We ran RPBE on diffusion of the Ti vacancy along the Σ11 (113)[1-10] symmetric tilt grain boundary in rock-salt TiN (remark: not checked against measurements; not relaxed in its magnetic state) and found that its segregation energy from the same defect in bulk TiN (negative if bound) is -0.37 eV.